| Compound | Symmetry | Case | Functional | Remark | Result |
|---|---|---|---|---|---|
| rhombohedral sodium bismuth hafnium oxide NaBiHf2O6 | R3 | at 4 gigapascals | GLLB-SC | doubtful | harmonic mean of the directional hole effective masses 2.452 m_0 |
| α-V2O5 | - | -2.4% (001) biaxial strain | PBEsol | - | harmonic mean of the directional hole effective masses 3.829 m_0; total energy per atom referenced to zero strain 10.83 meV atom⁻¹; direction-averaged in-plane stress σ_ip (positive for tension) -5.813 GPa |